Ga2Al5As4Bi3 (space group R3m), on the lattice of Ga2Al5P4Bi3
functional: DFT-r2SCAN
C33: 144.1 GPa
C44: 28.86 GPa
ν_VRH: 0.302
longitudinal sound velocity vl (polycrystalline): 4.622 km/s
polycrystalline transverse sound velocity: 2.462 km/s
Debye temperature from elastic constants: 280.2 K

ZnSnCl6 (space group R-3)
functional: DFT-r2SCAN
C33: 77.60 GPa
C44: 21.34 GPa
ν_VRH: 0.256
longitudinal sound velocity vl (polycrystalline): 4.048 km/s
polycrystalline transverse sound velocity: 2.320 km/s
Debye temperature from elastic constants: 269.4 K

Ba6NiAu (space group P-31c)
functional: DFT-HSE06
C33: 27.93 GPa
C44: 7.38 GPa
ν_VRH: 0.244
longitudinal sound velocity vl (polycrystalline): 2.313 km/s
polycrystalline transverse sound velocity: 1.347 km/s
Debye temperature from elastic constants: 119.1 K

CsSnSbBr6 (space group P312)
functional: DFT-PBEsol
C33: 8.84 GPa
C44: 4.68 GPa
ν_VRH: 0.393
longitudinal sound velocity vl (polycrystalline): 1.885 km/s
polycrystalline transverse sound velocity: 0.792 km/s
Debye temperature from elastic constants: 76.68 K

TiAgGe2 (space group P4/nmm), lattice fixed to that of HfAgGe2
functional: DFT-r2SCAN
C33: 110.7 GPa
C44: 44.55 GPa
ν_VRH: 0.275
longitudinal sound velocity vl (polycrystalline): 4.449 km/s
polycrystalline transverse sound velocity: 2.479 km/s
Debye temperature from elastic constants: 315.1 K

Ag2Li2TiS4 (space group I-42m)
functional: DFT-PBEsol
C33: 61.67 GPa
C44: 11.74 GPa
ν_VRH: 0.352
longitudinal sound velocity vl (polycrystalline): 4.350 km/s
polycrystalline transverse sound velocity: 2.079 km/s
Debye temperature from elastic constants: 255.6 K

BS (space group P-3m1)
functional: DFT (LDA)
C33: 28.02 GPa
C44: 5.45 GPa
ν_VRH: 0.207

NaLiV2S4 (space group P-3m1), lattice fixed to that of NaLiTa2S4
functional: rVV10
C33: 109.0 GPa
C44: 30.85 GPa
ν_VRH: 0.197
longitudinal sound velocity vl (polycrystalline): 5.884 km/s
polycrystalline transverse sound velocity: 3.615 km/s
Debye temperature from elastic constants: 461.5 K